Simulation summary

ScTaAl4 (F-43m)
functional: PET-OMat-S (machine-learned potential)
V/N: 17 A^3/atom

GaAl4N5 (Imm2), -0.5% strain applied along the [100] axis
functional: GGA-PBEsol
lowest zone-centre optic mode frequency (negative when imaginary): 153.2 cm-1
lattice thermal conductivity (κxx + κyy + κzz)/3 at 300 K: 105.6 W/m·K
average κL at 300 K (isotopically pure): 109.0 W/m·K

Mg3ZnTe4 (P-43m)
functional: HISS
calculated min. direct gap: 3.123 eV

CaYSe2 (R-3m)
functional: SevenNet-l3i5 (machine-learned potential)
C44: 38.50 GPa
νH: 0.305
aggregate compressional wave velocity VP: 4.326 km s⁻¹
aggregate shear-wave velocity VS: 2.291 km s⁻¹
Debye temperature from elastic constants: 260.4 K